| formula | space group | theory | bulk elastic modulus [GPa] |
|---|---|---|---|
| vanadium aluminum nitride V3AlN | Cmcm | r2SCAN | 173 |
| barium palladium selenide Ba3PdSe4 | Pmmm | r²SCAN+rVV10 | 45 |
| KBaMnFeVO5(PO4) | C2/m | r²SCAN+U | 52 |
| Ni11IrTa6Te12 | Cm | r²SCAN+rVV10 | 54 |
| copper iron rhodium oxide Cu5FeRh6O13 | P-6m2 | r²SCAN+U | 191 |
| Lu-Sc-Ru-Au compound LuScRuAu | P4/nmm | PBEsol | 126 |
| Co-Rh compound Co3Rh5 | R-3m | r2SCAN | 239 |
| LiCuMnSnO4 | I-4 | r²SCAN+U | 89 |